r²SCAN run on AlB2-type B2Hf finished: density of states within about 0.2 eV of the Fermi energy = 0.093 states/eV per atom
GGA-PBEsol run on TiO2, (100) film, about 14 Å thick, with Se for the outermost O finished: density of states within about 0.2 eV of the Fermi energy = 0.314 states/eV per atom
LDA run on Fe3MnNiPt (P4mm), (110) face, t_film = 7.2 Å (remark: doubtful) finished: density of states within about 0.2 eV of the Fermi energy = 1.391 states/eV per atom, degree of spin polarisation around EF = -23.63 %, largest atomic spin magnetic moment = 2.954 μ_B
PBE+D3(BJ) run on RuOCl2 (Immm), sheet, 3 layers finished: density of states within about 0.2 eV of the Fermi energy = 0.253 states/eV per atom
LDA run on C3Si2Ta (P3m1), (11-20) face, t_film = 4.7 Å finished: density of states within about 0.2 eV of the Fermi energy = 0.287 states/eV per atom
r²SCAN run on InPd2Sb (Pmma) finished: density of states within about 0.2 eV of the Fermi energy = 0.339 states/eV per atom
GGA-PBEsol run on MoSi2-type PdTi2, (100) face, t_film = 7.7 Å finished: density of states within about 0.2 eV of the Fermi energy = 1.277 states/eV per atom
LDA run on SrGaAl (P-6m2), (11-20) surface, 8.7 Å film finished: density of states within about 0.2 eV of the Fermi energy = 0.753 states/eV per atom
GGA-PBEsol run on Mg2Y Laves phase, (10-10) face, t_film = 5.2 Å finished: density of states within about 0.2 eV of the Fermi energy = 1.345 states/eV per atom
RPBE run on N3Sc2V (P-3m1) finished: density of states within about 0.2 eV of the Fermi energy = 0.271 states/eV per atom
GGA-PBE run on PdPtSi2 (Pmn21), (100) face, t_film = 7.1 Å finished: density of states within about 0.2 eV of the Fermi energy = 0.381 states/eV per atom
rev-vdW-DF2 run on PdPtS4 (P2/m) finished: density of states within about 0.2 eV of the Fermi energy = 0.222 states/eV per atom
LDA run on rock salt SeTb (Fm-3m) finished: density of states within about 0.2 eV of the Fermi energy = 2.877 states/eV per atom, avg. Fermi velocity vF = 1.497 10⁵ m/s, degree of spin polarisation around EF = -79.87 %, largest atomic spin magnetic moment = 6.347 μ_B [experiment: ordered moment 7.5 μB (for Tb, 4.2 K)]
PBE+rVV10L run on AgAu (R-3m), (11-20) face, t_film = 5.9 Å (remark: doubtful) finished: density of states within about 0.2 eV of the Fermi energy = 0.411 states/eV per atom
GGA-PBE run on GeSiW, thin (010)-oriented layer, approximately 8 Å in thickness, {001}-oriented in the parent tetragonal frame, carbon in place of the outermost germanium finished: density of states within about 0.2 eV of the Fermi energy = 0.537 states/eV per atom
LDA run on AlSb (Cmcm), (110) face, t_film = 16.7 Å finished: density of states within about 0.2 eV of the Fermi energy = 0.407 states/eV per atom